Calculated properties

Crystal & Space group & System & Theory & Result \\
\hline
wurtzite GaN & P6_3mc & Ca on the Ga site next to S on the N site, charge +1, spin 1/2, about Cs symmetry, nucleus: Ga with 4 N at 1.92 to 1.95 Å, 1.95 Å from the atom with the most spin, mean of 2 alike & HSE06 & e²qQ/h for ⁶⁹Ga 19.7 MHz; nuclear quadrupole coupling asymmetry η 0.47; net spin within the atom's Voronoi cell -0.008 electrons; s contribution to the site's PAW-sphere spin magnetisation -0.006 electrons; p-projected spin magnetization within the atom's PAW sphere -0.012 electrons; d-projected spin magnetization within the atom's PAW sphere 0.008 electrons \\
monoclinic Ga2O3 & - & Ca on the Ga site next to Ti on the Ga site, charge +1, spin 1/2, on the Ga site with 6 O at a mean 2.00 Å and the Ga site with 6 O at a mean 2.00 Å, about C1 symmetry, nucleus: Ga with 6 O at 1.93 to 2.07 Å, 2.07 Å from the atom with the most spin & r2SCAN on HSE06 geometries & e²qQ/h for ⁶⁹Ga 12.8 MHz; net spin within the atom's Voronoi cell -0.006 electrons \\